Simulation summary

Formula, Space group, System, Functional, Remark, Result, lab value
K8Cu3O8, P-1, -, r2SCAN, -, density ρ 3.43 g/cc; signed distance to the hull of all other phases (positive above) 47 meV atom⁻¹; E_coh 3.33 eV/atom, -
TlI, P63/mmc, -, r²SCAN+rVV10, -, calculated Eg 3.1 eV, TlI (Cmcm): band gap 2.8 eV
monoclinic MnFe4F15, "C2/c, no. 15", -, a study of an altermagnet's splitting in HSE06 (with r²SCAN+U's k-mesh correction), from a coarse k-mesh, HSE06 mean altermagnetic band splitting 0.052 eV, -
TlBa2GdTe4, Fmm2, -, r²SCAN+rVV10, -, V/N 39 Å3/atom, -
tetragonal LaOs2Si2, "I4/mmm, no. 139", -, r2SCAN, -, V/N 18 Å3/atom, -
monoclinic bismuth tellurium iodide, "C2/m, no. 12", -, G₀W₀@r²SCAN (with r²SCAN's spin-orbit coupling added), -, calculated lowest direct G₀W₀ quasiparticle gap including SOC 1.23 eV; calculated difference between the direct and fundamental band gaps (G0W0+SOC) 0.16 eV, -
cubic MgAgIn, "F-43m, no. 216", -, r2SCAN, -, density ρ 5.99 g/cc; E_coh 2.44 eV/atom; DOS at the Fermi level 0.393 per eV per atom, -
Hf2CoAl3, R-3m, -, r2SCAN, -, ΔHf -0.5 eV/atom, -
rhombohedral lanthanum oxide fluoride, "R-3m, no. 166", -, vdW-DF3-opt2, -, magnetization M 0.0 μB per atom, -
orthorhombic CdBrF, "Pmmn, no. 59", -, r²SCAN+rVV10, -, density ρ 5.16 g/cc; signed distance to the hull of all other phases (positive above) 63 meV atom⁻¹; E_coh 2.96 eV/atom, -
defect stannite HgIn2Te4, -, -, PBE, -, density ρ 6.00 g/cc; signed distance to the hull of all other phases (positive above) 132 meV atom⁻¹; E_coh 2.24 eV/atom, HgIn2Te4 (phase not stated): density 6.3 g/cm³ (defect chalcopyrite structure uncertain)
triclinic RhGe5P3, "P1, no. 1", -, r2SCAN, -, ΔHf -0.2 eV/atom, -
orthorhombic Ca6MgNiSn, "Immm, no. 71", ISPIN = 1, r2SCAN, -, ΔHf -0.2 eV/atom, -
Hf2NiBe3, R-3m, -, r2SCAN, -, shear modulus 78 GPa; Young's modulus of elasticity 195 GPa, -
orthorhombic barium indium oxide, "Ima2, no. 46", -, r2SCAN, -, incompressibility 103 GPa, -
tetragonal Ra2Mn2O5, "I4/mmm, no. 139", -, r2SCAN, -, "calculated smallest direct band-gap energy Eg,dir 1.23 eV", -